Computed values

rev-vdW-DF2//r2SCAN+rVV10 run on clean Ru(0001) surface, reaction HfCl4 → HfCl3* + Cl* at a full inhibitor layer of pivalic acid (bound by tBuCOOH → C5H9O2* + ½ H2; 3.8 per nm²), less one molecule per cell,, 1.57 nm² surface unit cell (remark: not checked against measurements; the inhibitors move aside, over an unknown barrier) finished: energy of the adsorbed products relative to the separated reactants = -2.08 eV